When C9H13NO4 (space group P21) is calculated with r2SCAN+rVV10, the conduction-band density-of-states effective mass is 5.4 m_e, the NC (300 K) is 3.2e+20 cm^-3, the energy offset of the second conduction band from the first is 0.00 eV, the hole mass is 22 m_e, the hole density-of-states effective mass is 12 m_e and the valence-band effective DOS at 300 K is 1e+21 cm^-3.
We ran hybrid DFT (HSE06) on CsYBeSe3 (space group Cmcm) and found that its calculated minimum direct energy gap is 3.02 eV and its calculated fundamental gap including spin–orbit effects is 2.86 eV.